DFT results

- PbGe2Se3 [P-3m1]: PBEsol formation energy per atom -0.33 eV per atom
- TiTe [Fm-3m]: PBE (remark: not the ground state) formation energy per atom -0.34 eV per atom
- Zr2AuCuSi4 [P-4m2]: r2SCAN (remark: doubtful: it includes the strain energy of another functional's geometry) formation energy per atom -0.49 eV per atom
- TaHf2WO8 [Cmm2]: RPBE (remark: doubtful: it includes the strain energy of another functional's geometry) formation energy per atom -2.67 eV per atom
- Ni6SbSe2 [I4mm]: MACE-MPA-0 (machine-learned potential) formation energy per atom -0.18 eV per atom
- Ti2MoPtSi4 [Pm]: r2SCAN formation energy per atom -0.46 eV per atom
- AlGaSb2 [P3m1]: PBEsol formation energy per atom -0.10 eV per atom
- Ag3Bi2PS6 [P-3m1]: PBE formation energy per atom -0.09 eV per atom